| crystal | space group | case | theory | remark | result |
|---|---|---|---|---|---|
| Ac2S3 | Pnma | - | r²SCAN | - | formation energy from the elements -2.54 eV per atom |
| AlAsNiO<sub>5</sub> | P-1 | point defect V<sub>O</sub><sup>0</sup> | r2SCAN+U | - | total magnetic moment change ΔM upon vacancy formation 0.00 μ_B |
| GdTi16Ge15O47N | P1 | - | r2SCAN+U+rVV10 | the magnetic order is undecided | net spin moment 0.09 μB/atom |
| HfRb<sub>2</sub>S<sub>5</sub>Zn<sub>2</sub> | Cmcm | elements: metals | r²SCAN | - | minimum site-exchange energy of two unlike atoms 1.29 eV |
| (21-30) GaZr<sub>2</sub> surface | P6<sub>3</sub>/mmc | - | r²SCAN | - | surface energy σ 1.81 J/m^2 |
| AgBa<sub>2</sub>O<sub>3</sub>TeY | P-42<sub>1</sub>m | - | SCAN | - | net spin moment 0.00 μB/atom |
| (001) FeIr<sub>2</sub>Mg<sub>2</sub> surface | I4/mmm | - | r²SCAN | - | surface energy σ 0.56 J/m^2 |
| (114) Al<sub>2</sub>Ru<sub>3</sub>Ti<sub>6</sub>Zn surface | I4/mmm | - | r²SCAN | - | work function Φ 4.09 eV |